1. amorphous HfO<sub>2</sub> film surface with an areal OH density of 6.7/nm², tetrakis(dimethylamido)hafnium adsorbed on a full inhibitor layer of benzotriazole (bound by benzotriazole + OH* → C6H4N3* + H2O; 4.2 per nm²), less one molecule per cell,, lateral cell area 1.19 nm², under 10 Pa of gas: transition-state theory on HSE06-D3(BJ)//r2SCAN+rVV10 (remark: not checked against measurements; one patch of a glass that a learned potential made; with estimated vibrations) log10 of the equilibrium fractional coverage by the intact molecule, ignoring reactions (250 °C) -7.8
2. clean TiN(100), bis(ethylcyclopentadienyl)ruthenium adsorbed on a full inhibitor layer of imidazole (bound by imidazole → C3H3N2* + ½ H2; 3.9 per nm²), lateral cell area 1.78 nm², under 10 Pa of gas: transition-state theory on rev-vdW-DF2//r2SCAN+rVV10 (remark: not checked against measurements; with estimated vibrations) log10 of the equilibrium fractional coverage by the intact molecule, ignoring reactions (250 °C) -7.3
3. amorphous SiO2 with 4.1 OH per nm², MoO2Cl2 adsorbed on a full inhibitor layer of octylphosphonic acid (bound by OctPO3H2 + OH* → PC8H18O3* + H2O; 4.1 per nm²), less one molecule per cell,, 1.45 nm² cell, gas at 10 Pa: transition-state theory on optB88-vdW//r2SCAN+rVV10 (remark: not checked against measurements; one patch of a glass that a learned potential made; the reference layer relaxed to a lower form; the slab has a lower form; with estimated vibrations) log10 of the equilibrium fractional coverage by the intact molecule, ignoring reactions (400 °C) -9.4